Simulation summary

- cubic Si (Fd-3m, no. 227), constant hydrostatic P = −2 GPa, (111)[11-2] shear, other σij relaxed, stress and strain referenced to the state under P alone: r2SCAN (remark: on a k-mesh that may miss the band edges) calculated band gap (at 38.5% shear strain) 0.00 eV, calculated band gap (at 42% shear strain) 0.00 eV, calculated band gap (at 45.5% shear strain) 0.00 eV
- Σ17 [001] symmetric tilt grain boundary on the (530) plane of diamond-type C: HSE06 (remark: from thin grains and few k-points, so it can be tenths of an eV off) calculated band gap 4.85 eV, highest occupied level relative to the bulk valence band maximum -0.18 eV, lowest empty level relative to the bulk conduction band minimum -0.69 eV